Relaxed structures from a DFT study of these cases:
- an O vacancy with added Cl near the interface of orthorhombic HfO2(100) on amorphous SiO2
- an O vacancy near the interface of orthorhombic HfO2(100) on amorphous SiO2

They can include metastable forms and reference structures, such as a clean host or a free molecule. Learned potentials proposed many of the starting structures, and made any amorphous part.

A periodic cell (ClHf50O173Si37, net moment 1 μB), relaxed in HSE06:
261
Lattice="11.2608 0 0 0.0512 11.2991 0 0 0 25.829" pbc="T T T"
O 9.64 7.964 0.021
O 11.175 10.209 0.027
O 6.728 1.053 0.104
O 2.869 6.01 0.137
O 9.28 1.867 0.239
O 4.927 7.639 0.207
O 0.334 6.751 0.325
O 7.231 8.831 0.272
O 4.883 4.137 0.406
O 2.452 10.921 0.388
Hf 2.407 1.82 0.937
Hf 9.079 4.088 0.919
Hf 1.089 4.944 0.946
Hf 3.547 9.302 1.114
Hf 11.258 8.561 1.185
Hf 6.815 10.681 1.246
Hf 5.89 2.769 1.321
Hf 4.618 5.867 1.262
Hf 10.426 0.59 1.413
Hf 8.196 7.361 1.403
O 8.763 10.683 1.74
O 4.234 1.582 1.775
O 10.868 3.671 1.823
O 6.549 6.171 1.868
O 1.854 8.412 1.905
O 0.947 1.068 2.441
O 7.677 3.299 2.385
O 2.018 3.37 2.418
O 5.336 10.033 2.404
O 3.221 5.54 2.635
O 8.856 5.566 2.56
O 4.156 7.858 2.64
O 9.9 7.878 2.553
O 6.475 0.998 2.694
O 10.998 10.172 2.66
O 0.728 6.083 2.935
O 5.304 3.958 3.016
O 7.493 8.599 2.994
O 3.03 10.655 3.005
O 9.772 1.6 3.089
Hf 4.613 0.488 3.59
Hf 0.268 2.81 3.59
Hf 7.035 5.064 3.619
Hf 2.422 7.266 3.602
Hf 9.248 9.627 3.702
Hf 7.932 1.775 3.995
Hf 3.431 4.026 3.987
Hf 10.269 6.247 4.001
Hf 5.643 8.526 3.955
Hf 1.268 10.806 3.965
O 3.49 1.932 4.448
O 10.303 4.188 4.502
O 5.813 6.465 4.469
O 1.262 8.725 4.497
O 8.071 11.026 4.512
O 0.516 1.255 5.012
O 7.285 3.519 5.027
O 9.539 8.043 5.044
O 5.05 10.285 5.006
O 2.754 5.766 5.09
O 1.673 3.506 5.178
O 8.443 5.77 5.191
O 3.937 8.015 5.231
O 10.681 10.306 5.231
O 6.157 1.257 5.275
O 9.133 1.979 5.74
O 4.666 4.211 5.698
O 0.182 6.477 5.704
O 6.929 8.756 5.674
O 2.457 11.012 5.703
Hf 2.297 1.764 6.247
Hf 4.564 6.285 6.247
Hf 0.083 8.565 6.247
Hf 9.073 4.031 6.261
Hf 6.826 10.813 6.254
Hf 10.328 0.581 6.594
Hf 5.845 2.825 6.621
Hf 1.365 5.075 6.622
Hf 8.094 7.359 6.576
Hf 3.629 9.601 6.594
O 10.895 3.925 7.147
O 6.407 6.168 7.097
O 1.921 8.453 7.111
O 8.649 10.732 7.147
O 4.12 1.703 7.162
O 0.831 1.103 7.596
O 3.152 5.595 7.649
O 9.877 7.883 7.626
O 5.39 10.159 7.619
O 7.617 3.383 7.684
O 1.997 3.331 7.841
O 8.754 5.623 7.817
O 4.262 7.897 7.829
O 11.03 10.134 7.782
O 6.501 1.105 7.914
O 0.771 6.185 8.325
O 7.504 8.481 8.315
O 3.057 10.738 8.345
O 9.73 1.68 8.404
O 5.267 3.903 8.382
Hf 2.493 7.358 8.846
Hf 9.221 9.632 8.824
Hf 4.711 0.595 8.917
Hf 0.185 2.807 8.884
Hf 6.937 5.152 8.876
Hf 10.188 6.314 9.183
Hf 1.231 10.781 9.19
Hf 7.887 1.87 9.307
Hf 3.448 3.971 9.255
Hf 5.679 8.614 9.251
O 5.675 6.521 9.662
O 1.242 8.707 9.652
O 10.261 4.247 9.821
O 3.508 1.929 9.928
O 8.258 11.161 9.936
O 0.599 1.211 10.159
O 2.744 5.737 10.192
O 9.554 8.057 10.209
O 5.124 10.368 10.196
O 10.665 10.269 10.282
O 1.565 3.498 10.429
O 7.259 3.652 10.366
O 8.386 5.878 10.396
O 6.138 1.382 10.542
O 3.852 8.11 10.504
O 6.941 8.847 10.934
O 4.612 4.236 11.023
O 0.077 6.447 10.992
O 9.049 2.136 11.14
O 2.298 10.838 11.103
Hf 4.439 6.333 11.39
Hf 0.103 8.545 11.389
Hf 2.186 1.647 11.528
Hf 9.002 4.188 11.489
Hf 9.812 0.29 11.586
Hf 6.649 10.856 11.613
Hf 1.307 5.033 11.725
Hf 8.175 7.47 11.816
Hf 5.922 2.984 12.056
O 6.342 6.286 12.126
O 1.765 8.252 12.328
Hf 3.298 9.464 12.269
O 10.804 4.107 12.548
O 8.37 10.88 12.541
O 2.85 5.942 12.74
O 10.848 10.114 12.792
O 3.55 1.052 12.895
O 2.241 3.385 12.883
O 9.87 7.968 12.876
Cl 0.228 1.336 13.044
O 8.705 5.731 13.004
O 5.138 10.324 13.045
O 6.14 1.193 13.057
O 4.574 7.66 13.139
O 7.481 3.722 13.217
Si 6.05 7.152 13.539
O 7.251 8.174 13.524
O 4.753 3.43 13.596
Si 4.819 0.502 13.736
Si 10.252 9.143 13.946
O 0.8 5.647 13.974
Si 7.72 5.089 14.148
Si 3.26 3.492 14.168
Si 10.941 4.432 14.173
O 2.703 9.854 14.159
Si 2.358 6.115 14.309
O 6.367 5.923 14.577
O 0.276 8.696 14.8
O 0.221 3.135 14.955
O 3.065 4.88 15.022
O 9.12 9.533 15.031
O 2.467 7.433 15.189
Si 1.839 8.95 15.151
O 2.918 2.388 15.321
O 4.798 0.701 15.358
O 8.519 5.049 15.566
O 0.438 0.505 15.949
Si 11.233 2.041 16.122
Si 4.114 1.886 16.277
O 9.624 1.946 16.382
O 5.081 3.183 16.506
O 9.479 7.391 16.491
Si 9.151 8.988 16.566
O 1.727 9.617 16.644
Si 9.324 5.813 16.766
O 10.739 5.044 17.023
Si 0.523 10.616 17.076
O 7.498 3.089 17.32
O 10.361 9.821 17.269
O 0.684 2.741 17.395
O 7.724 9.187 17.356
Si 8.782 2.24 17.73
Si 6.038 3.591 17.736
O 3.641 1.464 17.784
Si 11.078 3.879 18.137
O 6.092 5.162 18.163
O 8.628 5.595 18.183
O 0.733 0.1 18.471
O 8.308 0.887 18.457
O 9.745 3.127 18.692
Si 7.029 8.961 18.829
O 5.546 2.737 19.014
Si 7.301 5.852 19.028
O 5.418 9.082 19.13
O 7.276 7.434 19.245
Si 4.201 1.881 19.267
O 0.666 4.422 19.353
O 1.339 6.94 19.687
O 7.732 10.026 19.821
Si 8.454 0.139 19.878
O 0.581 9.384 19.966
Si 0.318 10.957 19.951
O 4.605 0.549 20.063
O 10.034 11.198 20.223
O 3.273 2.712 20.327
Si 1.188 5.495 20.39
O 3.085 8.787 20.447
O 7.444 5.157 20.465
Si 1.555 8.282 20.559
Si 4.694 8.827 20.578
O 2.642 5.132 20.948
O 7.904 1.088 21.045
O 1.044 0.452 21.102
O 5.085 4.356 21.198
O 5.197 7.474 21.317
Si 3.569 3.916 21.404
Si 4.681 0.221 21.649
O 5.12 9.966 21.65
Si 6.564 4.67 21.72
O 0.18 5.586 21.651
O 1.013 8.017 22.069
Si 7.237 1.737 22.334
O 7.242 3.338 22.299
O 3.284 0.447 22.368
O 5.742 1.146 22.435
Si 1.71 0.662 22.539
Si 0.426 6.689 22.812
O 6.445 5.81 22.86
Si 5.435 7.074 22.87
O 3.373 3.661 22.998
O 1.396 2.131 23.137
O 4.048 6.76 23.611
O 1.252 10.877 23.641
O 8.076 1.385 23.685
O 10.329 6.788 23.669
O 6.151 8.267 23.721
O 1.591 6.283 23.831
Si 2.52 2.842 24.108
Si 2.803 6.989 24.649
O 3.325 1.738 24.943
Si 7.915 1.892 25.193
O 2.628 8.502 25.179
Si 5.858 8.683 25.233
Si 1.158 11.052 25.226
Si 10.14 6.423 25.251
O 1.878 3.565 25.468
O 10.639 4.776 25.488
O 7.431 3.389 25.572
O 5.191 10.101 25.637
O 0.594 1.217 25.746
O 8.601 5.871 25.797

A periodic cell (ClHf50O173Si37, charge -1), relaxed in HSE06:
261
Lattice="11.2608 0 0 0.0512 11.2991 0 0 0 25.829" pbc="T T T"
O 9.638 7.945 0.011
O 11.198 10.181 0
O 6.731 1.045 0.083
O 2.879 6.013 0.089
O 9.277 1.868 0.25
O 4.935 7.632 0.222
O 0.35 6.746 0.299
O 7.23 8.828 0.282
O 4.867 4.126 0.388
O 2.46 10.919 0.4
Hf 2.395 1.806 0.941
Hf 9.078 4.083 0.93
Hf 1.102 4.948 0.965
Hf 3.544 9.298 1.144
Hf 11.246 8.543 1.18
Hf 6.8 10.681 1.249
Hf 5.869 2.759 1.313
Hf 4.597 5.848 1.258
Hf 10.418 0.562 1.404
Hf 8.18 7.34 1.396
O 8.75 10.661 1.728
O 4.218 1.566 1.78
O 10.87 3.668 1.822
O 6.533 6.145 1.856
O 1.845 8.389 1.894
O 0.929 1.035 2.433
O 1.995 3.329 2.428
O 7.651 3.278 2.377
O 5.328 10.002 2.412
O 9.88 7.853 2.541
O 3.146 5.505 2.581
O 8.833 5.544 2.555
O 10.979 10.144 2.65
O 6.452 0.978 2.676
O 4.133 7.821 2.662
O 0.692 6.077 2.926
O 5.262 3.961 2.99
O 7.473 8.551 3.005
O 3.016 10.621 3.003
O 9.751 1.579 3.066
Hf 4.601 0.459 3.605
Hf 0.237 2.776 3.592
Hf 7.006 5.039 3.616
Hf 2.388 7.233 3.606
Hf 9.224 9.589 3.704
Hf 7.909 1.742 3.984
Hf 3.393 3.994 3.973
Hf 10.233 6.217 4.006
Hf 5.624 8.486 3.976
Hf 1.25 10.766 3.967
O 3.464 1.902 4.445
O 10.27 4.159 4.486
O 5.778 6.424 4.472
O 1.239 8.685 4.495
O 8.039 10.988 4.499
O 0.488 1.209 4.998
O 7.244 3.479 4.995
O 9.503 7.999 5.037
O 5.014 10.241 5.009
O 2.719 5.725 5.068
O 6.112 1.216 5.244
O 1.64 3.466 5.175
O 8.402 5.732 5.193
O 10.656 10.253 5.216
O 3.922 7.966 5.28
O 9.109 1.937 5.701
O 4.628 4.179 5.679
O 0.153 6.435 5.698
O 6.899 8.714 5.683
O 2.433 10.964 5.702
Hf 2.26 1.72 6.254
Hf 9.027 3.987 6.257
Hf 4.516 6.226 6.267
Hf 0.039 8.514 6.255
Hf 6.771 10.772 6.26
Hf 10.284 0.529 6.577
Hf 5.793 2.78 6.608
Hf 1.318 5.024 6.627
Hf 8.041 7.31 6.597
Hf 3.579 9.547 6.638
O 10.855 3.885 7.125
O 6.342 6.149 7.117
O 1.866 8.402 7.125
O 8.601 10.671 7.139
O 4.078 1.649 7.161
O 0.795 1.034 7.574
O 7.561 3.321 7.613
O 3.094 5.55 7.65
O 9.822 7.823 7.617
O 5.345 10.102 7.626
O 1.949 3.28 7.848
O 8.696 5.562 7.818
O 10.969 10.072 7.773
O 6.455 1.039 7.866
O 4.17 7.862 7.948
O 9.703 1.632 8.315
O 0.718 6.143 8.329
O 5.2 3.866 8.352
O 7.434 8.41 8.355
O 3.005 10.704 8.351
Hf 9.161 9.554 8.83
Hf 4.684 0.532 8.914
Hf 0.134 2.763 8.883
Hf 6.873 5.097 8.897
Hf 2.403 7.27 8.901
Hf 7.873 1.779 9.249
Hf 10.118 6.238 9.213
Hf 1.163 10.731 9.162
Hf 3.408 3.946 9.296
Hf 5.619 8.506 9.353
O 1.208 8.659 9.678
O 10.316 4.226 9.816
O 5.632 6.455 9.761
O 8.204 11.051 9.933
O 3.5 1.868 9.965
O 0.564 1.17 10.141
O 7.245 3.527 10.198
O 2.701 5.699 10.239
O 9.479 7.984 10.207
O 5.034 10.303 10.213
O 10.611 10.211 10.284
O 1.55 3.429 10.437
O 8.332 5.777 10.388
O 6.131 1.274 10.491
O 3.903 8.053 10.812
O 9.161 2.03 10.928
O 4.559 4.186 11.008
O 11.279 6.411 11.03
O 6.869 8.764 11.027
O 2.179 10.817 11.045
Hf 11.261 8.501 11.412
Hf 2.134 1.588 11.509
Hf 8.901 4.041 11.521
Hf 9.734 0.223 11.586
Hf 4.38 6.197 11.605
Hf 6.569 10.776 11.627
Hf 1.133 4.916 11.746
Hf 8.062 7.32 11.846
Hf 5.915 2.869 11.987
O 6.362 5.953 12.185
O 1.662 8.324 12.347
Hf 3.164 9.553 12.252
O 10.764 3.883 12.591
O 8.274 10.896 12.569
O 7.592 3.303 12.771
O 2.536 5.958 12.762
O 10.732 10.064 12.825
O 3.385 0.737 12.91
O 2.212 3.287 12.907
O 8.825 5.632 12.936
O 9.741 7.949 12.876
O 5.954 1.051 12.999
Cl 0.185 1.241 13.1
O 5.088 10.124 13.088
O 4.742 3.362 13.542
O 4.625 6.844 13.621
O 7.192 7.792 13.627
Si 6.188 6.555 13.745
Si 4.714 0.316 13.752
Si 10.135 9.082 13.98
Si 3.281 3.454 14.149
O 0.644 5.325 14.203
O 2.678 9.719 14.225
Si 10.954 3.935 14.252
Si 2.179 5.995 14.383
Si 8.51 5.418 14.512
O 6.893 5.463 14.76
O 0.166 8.648 14.819
O 9.451 4.137 14.86
O 3.066 4.826 15.004
O 9.043 9.466 15.105
Si 1.725 8.881 15.191
O 2.957 2.354 15.306
O 2.23 7.318 15.274
O 4.758 0.598 15.363
O 9.158 6.516 15.511
O 0.751 0.783 15.913
Si 0.083 2.265 15.911
Si 4.165 1.854 16.25
O 9.798 1.938 16.377
O 5.181 3.123 16.418
O 1.594 9.677 16.628
Si 9.197 9.379 16.724
Si 9.683 6.472 17.033
Si 0.61 10.909 17.018
O 0.781 3.163 17.082
O 10.296 10.491 17.136
O 7.633 3.224 17.194
O 10.991 5.545 17.262
O 9.852 8.033 17.366
O 7.687 9.515 17.369
Si 8.925 2.392 17.649
Si 6.141 3.639 17.609
O 3.714 1.508 17.784
O 6.134 5.221 18.028
O 8.646 5.777 18.037
Si 11.231 4.145 18.064
O 0.898 0.276 18.466
O 8.38 1.122 18.488
O 9.891 3.356 18.537
Si 7.015 9.146 18.819
O 5.654 2.822 18.927
Si 7.309 5.984 18.881
O 7.218 7.573 19.088
Si 4.312 1.973 19.234
O 5.414 9.257 19.174
O 0.857 4.415 19.361
O 1.441 6.987 19.694
Si 8.534 0.274 19.848
O 0.65 9.459 19.846
O 7.765 10.177 19.825
Si 0.41 11.041 19.889
O 4.725 0.66 20.06
O 10.118 11.275 20.124
O 3.372 2.8 20.29
O 7.448 5.304 20.337
Si 1.293 5.537 20.394
Si 1.566 8.36 20.536
O 3.097 8.892 20.527
Si 4.708 8.954 20.619
O 2.727 5.202 21.015
O 1.096 0.464 21.114
O 8.035 1.174 21.073
O 5.163 4.395 21.21
O 5.227 7.585 21.314
Si 3.646 3.96 21.419
Si 4.755 0.349 21.649
Si 6.654 4.775 21.634
O 0.227 5.635 21.609
O 5.156 10.083 21.694
O 0.921 8.107 22.013
O 7.387 3.465 22.207
O 3.348 0.585 22.348
Si 7.325 1.864 22.308
O 5.816 1.299 22.407
Si 1.764 0.705 22.541
O 6.533 5.908 22.784
Si 0.424 6.748 22.772
Si 5.476 7.132 22.849
O 3.425 3.661 23.005
O 1.414 2.164 23.148
O 4.102 6.769 23.598
O 1.338 10.895 23.635
O 8.116 1.485 23.677
O 10.337 6.772 23.653
O 6.164 8.314 23.732
O 1.625 6.379 23.761
Si 2.55 2.859 24.117
Si 2.84 7.017 24.622
O 3.336 1.741 24.952
Si 7.916 1.909 25.201
Si 10.148 6.408 25.239
O 2.673 8.523 25.168
Si 1.181 11.04 25.22
Si 5.853 8.688 25.25
O 1.892 3.571 25.478
O 10.644 4.769 25.493
O 7.419 3.396 25.586
O 0.591 1.199 25.735
O 5.188 10.104 25.657
O 8.603 5.855 25.788

A periodic cell (ClHf50O173Si37, charge +4, net moment 1 μB), relaxed in HSE06:
261
Lattice="11.2608 0 0 0.0512 11.2991 0 0 0 25.829" pbc="T T T"
O 6.732 1.07 0.133
O 2.885 5.988 0.115
O 11.179 10.222 0.068
O 4.952 7.651 0.21
O 9.294 1.882 0.285
O 0.385 6.762 0.315
O 7.257 8.835 0.268
O 2.501 10.946 0.326
O 4.902 4.138 0.41
Hf 9.121 4.082 0.937
Hf 1.14 5.001 1.016
Hf 3.561 9.249 1.019
Hf 2.344 1.778 1.068
Hf 11.254 8.552 1.185
Hf 6.802 10.675 1.236
Hf 5.914 2.779 1.327
Hf 4.626 5.865 1.25
Hf 10.406 0.584 1.431
Hf 8.211 7.351 1.366
O 4.221 1.592 1.758
O 8.754 10.699 1.762
O 10.909 3.68 1.87
O 6.563 6.168 1.864
O 1.866 8.437 1.894
O 7.685 3.307 2.421
O 5.311 10.05 2.393
O 0.926 1.071 2.477
O 2.033 3.33 2.478
O 9.886 7.886 2.546
O 3.169 5.532 2.594
O 8.869 5.564 2.574
O 4.164 7.848 2.621
O 6.468 1.009 2.715
O 10.992 10.172 2.687
O 0.717 6.106 2.926
O 5.295 3.986 3.028
O 7.486 8.612 2.984
O 3.001 10.719 3.035
O 9.776 1.604 3.132
Hf 4.6 0.501 3.582
Hf 0.243 2.821 3.632
Hf 7.037 5.078 3.606
Hf 2.43 7.288 3.579
Hf 9.227 9.64 3.688
Hf 5.64 8.547 3.925
Hf 7.924 1.788 4.005
Hf 3.435 4.039 3.989
Hf 10.252 6.272 3.997
Hf 1.255 10.807 3.99
O 3.497 1.95 4.494
O 10.312 4.211 4.546
O 5.811 6.486 4.475
O 1.258 8.733 4.503
O 8.073 11.041 4.541
O 9.539 8.057 5.039
O 5.048 10.306 5.008
O 0.513 1.269 5.084
O 7.29 3.539 5.055
O 2.753 5.785 5.082
O 1.669 3.524 5.219
O 8.434 5.793 5.194
O 3.93 8.039 5.22
O 6.156 1.28 5.303
O 10.664 10.325 5.268
O 4.669 4.236 5.717
O 0.166 6.49 5.725
O 6.924 8.783 5.675
O 9.136 1.996 5.788
O 2.439 11.033 5.75
Hf 4.568 6.306 6.217
Hf 0.078 8.58 6.234
Hf 6.83 10.833 6.241
Hf 2.295 1.782 6.257
Hf 9.074 4.054 6.257
Hf 8.076 7.383 6.545
Hf 10.335 0.599 6.622
Hf 5.861 2.858 6.611
Hf 1.359 5.1 6.619
Hf 3.633 9.615 6.571
O 6.396 6.202 7.114
O 1.921 8.469 7.106
O 4.113 1.754 7.204
O 10.886 3.937 7.216
O 8.636 10.791 7.208
O 9.846 7.935 7.618
O 5.38 10.194 7.631
O 0.843 1.129 7.735
O 7.628 3.412 7.714
O 3.153 5.617 7.657
O 8.751 5.651 7.814
O 4.269 7.931 7.837
O 11.03 10.153 7.812
O 6.519 1.124 7.93
O 1.984 3.362 7.883
O 0.77 6.234 8.35
O 7.485 8.514 8.332
O 5.284 3.925 8.404
O 3.047 10.741 8.371
O 9.75 1.695 8.501
Hf 2.495 7.41 8.812
Hf 9.204 9.652 8.821
Hf 4.715 0.604 8.858
Hf 0.173 2.859 8.918
Hf 6.927 5.21 8.872
Hf 10.154 6.388 9.131
Hf 3.459 4.019 9.211
Hf 1.226 10.803 9.194
Hf 7.868 1.945 9.299
Hf 5.67 8.634 9.26
O 1.248 8.756 9.647
O 5.653 6.559 9.702
O 10.388 4.366 9.889
O 3.522 1.892 9.975
O 8.317 11.204 10.132
O 2.726 5.782 10.175
O 9.549 8.102 10.187
O 5.109 10.418 10.218
O 10.669 10.302 10.299
O 7.281 3.71 10.369
O 8.386 5.938 10.378
O 0.452 1.265 10.489
O 6.153 1.441 10.52
O 1.665 3.475 10.481
O 3.849 8.133 10.558
O 6.971 8.958 10.944
O 4.587 4.272 11.016
O 11.272 6.568 11.014
O 9.082 2.251 11.14
O 2.285 10.866 11.114
Hf 4.415 6.348 11.433
Hf 0.092 8.614 11.367
Hf 9.883 0.452 11.463
Hf 2.279 1.591 11.486
Hf 9.011 4.289 11.497
Hf 1.237 5.146 11.514
Hf 6.55 10.932 11.576
Hf 8.167 7.548 11.821
Hf 5.927 3.06 12.021
O 6.339 6.323 12.139
O 1.71 8.301 12.339
Hf 3.294 9.434 12.319
O 10.899 3.982 12.448
O 8.236 0.024 12.732
O 2.659 5.883 12.76
O 9.793 8.422 12.772
O 3.374 0.997 13.028
O 5.948 1.247 12.982
O 8.804 5.835 12.975
O 5.115 10.341 13.036
O 10.811 10.647 12.951
O 7.488 3.834 13.145
O 1.933 3.295 13.236
O 4.535 7.596 13.193
O 4.601 3.412 13.479
O 7.21 8.249 13.499
Si 6.058 7.167 13.571
Si 4.724 0.487 13.774
Si 0.423 3.774 13.844
Si 10.257 9.468 13.972
Cl 8.487 0.924 14.122
Si 7.832 5.15 14.128
O 2.775 9.782 14.215
Si 3.278 3.461 14.334
O 0.719 5.31 14.291
Si 2.234 6.004 14.377
O 6.492 5.971 14.605
O 11.109 2.579 14.67
O 0.28 8.844 14.679
O 3.146 4.89 15.074
O 9.111 9.601 15.09
O 2.302 7.361 15.168
Si 1.821 8.92 15.173
O 4.778 0.655 15.382
O 2.91 2.349 15.435
O 8.74 4.947 15.434
O 0.346 0.286 15.931
Si 11.07 1.787 16.097
O 9.495 1.716 16.448
Si 4.119 1.8 16.374
O 9.459 7.347 16.374
O 5.079 3.106 16.522
Si 9.128 8.928 16.588
Si 9.383 5.773 16.708
O 1.719 9.498 16.689
O 10.793 5.043 17.021
Si 0.502 10.472 17.137
O 0.608 2.694 17.156
O 7.492 3.053 17.341
O 10.36 9.671 17.347
O 7.712 9.121 17.378
Si 8.731 2.171 17.809
Si 6.028 3.543 17.765
O 3.653 1.362 17.858
Si 11.107 3.819 18.053
O 8.585 5.557 18.066
O 6.058 5.116 18.151
O 0.723 0.062 18.46
O 8.235 0.862 18.581
O 9.788 3.072 18.642
Si 7.053 8.903 18.876
O 5.543 2.681 19.036
Si 7.3 5.793 18.987
O 5.457 9.107 19.196
Si 4.205 1.834 19.335
O 0.759 4.3 19.258
O 7.256 7.362 19.253
O 1.233 6.897 19.597
O 7.845 9.908 19.863
Si 8.476 0.061 19.96
O 0.572 9.358 19.964
Si 0.343 10.931 19.962
O 4.591 0.544 20.194
O 3.245 2.71 20.319
Si 1.196 5.438 20.285
O 10.083 11.249 20.269
O 7.47 5.048 20.401
O 3.072 8.685 20.377
Si 1.533 8.21 20.497
Si 4.667 8.795 20.597
O 2.697 5.189 20.801
O 1.154 0.4 21.081
O 7.884 0.941 21.149
O 5.101 4.314 21.212
Si 3.562 3.959 21.325
O 5.207 7.447 21.317
O 0.239 5.466 21.598
Si 6.602 4.611 21.685
O 4.977 9.914 21.739
Si 4.668 0.193 21.771
O 1.025 7.921 22.017
O 7.245 3.271 22.287
Si 7.245 1.674 22.394
O 3.303 0.538 22.553
Si 1.703 0.627 22.553
O 5.761 1.064 22.573
O 6.508 5.771 22.812
Si 0.457 6.587 22.751
Si 5.488 7.025 22.848
O 3.244 3.74 22.918
O 1.329 2.083 23.188
O 4.112 6.702 23.625
O 10.375 6.691 23.643
O 1.217 10.85 23.649
O 8.123 1.381 23.737
O 6.206 8.214 23.713
O 1.627 6.21 23.792
Si 2.432 2.92 24.013
Si 2.829 6.939 24.595
O 3.431 1.927 24.931
O 2.656 8.458 25.141
Si 7.931 1.901 25.223
Si 10.195 6.396 25.232
Si 5.897 8.67 25.201
Si 1.147 11.047 25.229
O 1.976 3.49 25.506
O 10.719 4.758 25.54
O 7.45 3.396 25.617
O 5.22 10.091 25.602
O 0.618 1.219 25.773
O 8.659 5.843 25.802
O 9.675 7.941 25.824
